Calculated properties

Bi4RbSe7 in C2/m; r2SCAN meta-GGA; magnetic moment per atom 0.00 μ_B/atom
La7MoO48Sb8Ti8 in P312; r2SCANh (remark: the magnetic order is undecided); magnetic moment per atom 0.04 μ_B/atom
Au5Pd7 in C2/m; OFR2; magnetic moment per atom 0.00 μ_B/atom
BaS4SiSr in P21/m; r2SCAN meta-GGA; magnetic moment per atom 0.00 μ_B/atom